DFT results

1. Cs2H2F [C2/m]: r2SCAN + spin-orbit coupling spin-splitting energy ΔE (VB) 0.00 meV, coefficient α of the SOC-induced valence-band spin splitting 0.00 eV Å, spin splitting of the conduction band 0.00 meV, k-linear conduction-band spin-splitting coefficient 0.00 eV Å
2. monoclinic RbLu(SO4)2 [P2/c]: r2SCAN + spin-orbit coupling spin-splitting energy ΔE (VB) 0.00 meV, coefficient α of the SOC-induced valence-band spin splitting 0.00 eV Å, spin splitting of the conduction band 0.00 meV, k-linear conduction-band spin-splitting coefficient 0.00 eV Å
3. monoclinic As2TeSe2 [C2/m]: r2SCAN + spin-orbit coupling spin-splitting energy ΔE (VB) 0.00 meV, coefficient α of the SOC-induced valence-band spin splitting 0.00 eV Å, spin splitting of the conduction band 0.00 meV, k-linear conduction-band spin-splitting coefficient 0.00 eV Å
4. orthorhombic BaLaAuS3 [Cmcm]: r2SCAN + spin-orbit coupling spin-splitting energy ΔE (VB) 0.00 meV, coefficient α of the SOC-induced valence-band spin splitting 0.00 eV Å, spin splitting of the conduction band 0.00 meV, k-linear conduction-band spin-splitting coefficient 0.00 eV Å
5. CoGeSe [P21]: r2SCAN + spin-orbit coupling spin-splitting energy ΔE (VB) 19 meV, spin splitting of the conduction band 22 meV, k-linear conduction-band spin-splitting coefficient 0.18 eV Å
6. orthorhombic Sr2CaBi2 [Ibam]: r2SCAN + spin-orbit coupling spin-splitting energy ΔE (VB) 0.00 meV, coefficient α of the SOC-induced valence-band spin splitting 0.00 eV Å, spin splitting of the conduction band 0.00 meV, k-linear conduction-band spin-splitting coefficient 0.00 eV Å
7. K4Ge2O[B4O8(OH)]2 [C2/c]: r2SCAN + spin-orbit coupling spin-splitting energy ΔE (VB) 0.00 meV, coefficient α of the SOC-induced valence-band spin splitting 0.00 eV Å, spin splitting of the conduction band 0.00 meV, k-linear conduction-band spin-splitting coefficient 0.00 eV Å
8. rhombohedral Rb3Na3MgBr8 [R-3m]: r2SCAN + spin-orbit coupling spin-splitting energy ΔE (VB) 0.00 meV, coefficient α of the SOC-induced valence-band spin splitting 0.00 eV Å, spin splitting of the conduction band 0.00 meV, k-linear conduction-band spin-splitting coefficient 0.00 eV Å
9. orthorhombic CaCu2O4 [Pbcm]: r2SCAN + spin-orbit coupling spin-splitting energy ΔE (VB) 0.00 meV, coefficient α of the SOC-induced valence-band spin splitting 0.00 eV Å, spin splitting of the conduction band 0.00 meV, k-linear conduction-band spin-splitting coefficient 0.00 eV Å
10. monoclinic C10H18N2S2 [C2/c]: r2SCAN + spin-orbit coupling spin-splitting energy ΔE (VB) 0.00 meV, coefficient α of the SOC-induced valence-band spin splitting 0.00 eV Å, spin splitting of the conduction band 0.00 meV, k-linear conduction-band spin-splitting coefficient 0.00 eV Å
11. KBH4 [R-3m]: r2SCAN + spin-orbit coupling spin-splitting energy ΔE (VB) 0.00 meV, coefficient α of the SOC-induced valence-band spin splitting 0.00 eV Å, spin splitting of the conduction band 0.00 meV, k-linear conduction-band spin-splitting coefficient 0.00 eV Å
12. monoclinic AlPSe4 [C2/c]: r2SCAN + spin-orbit coupling spin-splitting energy ΔE (VB) 0.00 meV, coefficient α of the SOC-induced valence-band spin splitting 0.00 eV Å, spin splitting of the conduction band 0.00 meV, k-linear conduction-band spin-splitting coefficient 0.00 eV Å
13. cubic LiVIrGa [F-43m]: r2SCAN + spin-orbit coupling spin-splitting energy ΔE (VB) 130 meV, spin splitting of the conduction band 0.00 meV
14. orthorhombic Cd4OS3 [Pmn21]: r2SCAN + spin-orbit coupling spin-splitting energy ΔE (VB) 0.00 meV, spin splitting of the conduction band 0.00 meV
15. tetragonal Na3AuO2 [P42/mnm]: r2SCAN + spin-orbit coupling spin-splitting energy ΔE (VB) 0.00 meV, coefficient α of the SOC-induced valence-band spin splitting 0.00 eV Å, spin splitting of the conduction band 0.00 meV, k-linear conduction-band spin-splitting coefficient 0.00 eV Å
16. BaSb2B4O12 [C2/c]: r2SCAN + spin-orbit coupling spin-splitting energy ΔE (VB) 0.00 meV, coefficient α of the SOC-induced valence-band spin splitting 0.00 eV Å, spin splitting of the conduction band 0.00 meV, k-linear conduction-band spin-splitting coefficient 0.00 eV Å
17. C5H12N2O [C2/c]: r2SCAN + spin-orbit coupling spin-splitting energy ΔE (VB) 0.00 meV, coefficient α of the SOC-induced valence-band spin splitting 0.00 eV Å, spin splitting of the conduction band 0.00 meV, k-linear conduction-band spin-splitting coefficient 0.00 eV Å
18. K2YF5 [Pnma]: r2SCAN + spin-orbit coupling spin-splitting energy ΔE (VB) 0.00 meV, coefficient α of the SOC-induced valence-band spin splitting 0.00 eV Å, spin splitting of the conduction band 0.00 meV, k-linear conduction-band spin-splitting coefficient 0.00 eV Å
19. orthorhombic Rb2ZrSiO5 [Pnma]: r2SCAN + spin-orbit coupling spin-splitting energy ΔE (VB) 0.00 meV, coefficient α of the SOC-induced valence-band spin splitting 0.00 eV Å, spin splitting of the conduction band 0.00 meV, k-linear conduction-band spin-splitting coefficient 0.00 eV Å
20. tetragonal AlTiVO6 [P42nm]: r2SCAN + spin-orbit coupling spin-splitting energy ΔE (VB) 0.00 meV, spin splitting of the conduction band 3 meV
21. orthorhombic NaAgZnF4 [Imma]: r2SCAN + spin-orbit coupling spin-splitting energy ΔE (VB) 0.00 meV, coefficient α of the SOC-induced valence-band spin splitting 0.00 eV Å, spin splitting of the conduction band 0.00 meV, k-linear conduction-band spin-splitting coefficient 0.00 eV Å
22. monoclinic CaIrF5 [C2/c]: r2SCAN + spin-orbit coupling spin-splitting energy ΔE (VB) 0.00 meV, coefficient α of the SOC-induced valence-band spin splitting 0.00 eV Å, spin splitting of the conduction band 0.00 meV, k-linear conduction-band spin-splitting coefficient 0.00 eV Å
23. triclinic C10H14MgN4O8 [P-1]: r2SCAN + spin-orbit coupling spin-splitting energy ΔE (VB) 0.00 meV, coefficient α of the SOC-induced valence-band spin splitting 0.00 eV Å, spin splitting of the conduction band 0.00 meV, k-linear conduction-band spin-splitting coefficient 0.00 eV Å
24. monoclinic AuSbO4 [C2/c]: r2SCAN + spin-orbit coupling spin-splitting energy ΔE (VB) 0.00 meV, coefficient α of the SOC-induced valence-band spin splitting 0.00 eV Å, spin splitting of the conduction band 0.00 meV, k-linear conduction-band spin-splitting coefficient 0.00 eV Å
25. Ba3Bi2WO9 [P-3c1]: r2SCAN + spin-orbit coupling spin-splitting energy ΔE (VB) 0.00 meV, coefficient α of the SOC-induced valence-band spin splitting 0.00 eV Å, spin splitting of the conduction band 0.00 meV, k-linear conduction-band spin-splitting coefficient 0.00 eV Å
26. trigonal RbNaTeCl6 [P312]: r2SCAN + spin-orbit coupling spin-splitting energy ΔE (VB) 0.00 meV, spin splitting of the conduction band 190 meV
27. CsBr2F7 [P21/c]: r2SCAN + spin-orbit coupling spin-splitting energy ΔE (VB) 0.00 meV, coefficient α of the SOC-induced valence-band spin splitting 0.00 eV Å, spin splitting of the conduction band 0.00 meV, k-linear conduction-band spin-splitting coefficient 0.00 eV Å
28. triclinic potassium tricyanomethanide [P-1]: r2SCAN + spin-orbit coupling spin-splitting energy ΔE (VB) 0.00 meV, coefficient α of the SOC-induced valence-band spin splitting 0.00 eV Å, spin splitting of the conduction band 0.00 meV, k-linear conduction-band spin-splitting coefficient 0.00 eV Å
29. hexagonal La4NS3Cl3 [P63mc]: r2SCAN + spin-orbit coupling spin-splitting energy ΔE (VB) 17 meV, spin splitting of the conduction band 0.00 meV
30. hexagonal cesium magnesium bromide [P63/mmc]: r2SCAN + spin-orbit coupling spin-splitting energy ΔE (VB) 0.00 meV, coefficient α of the SOC-induced valence-band spin splitting 0.00 eV Å, spin splitting of the conduction band 0.00 meV, k-linear conduction-band spin-splitting coefficient 0.00 eV Å
31. orthorhombic dihydroxyaluminum sodium carbonate [Imma]: r2SCAN + spin-orbit coupling spin-splitting energy ΔE (VB) 0.00 meV, coefficient α of the SOC-induced valence-band spin splitting 0.00 eV Å, spin splitting of the conduction band 0.00 meV, k-linear conduction-band spin-splitting coefficient 0.00 eV Å
32. triclinic C12H10O4S2 [P-1]: r2SCAN + spin-orbit coupling spin-splitting energy ΔE (VB) 0.00 meV, coefficient α of the SOC-induced valence-band spin splitting 0.00 eV Å, spin splitting of the conduction band 0.00 meV, k-linear conduction-band spin-splitting coefficient 0.00 eV Å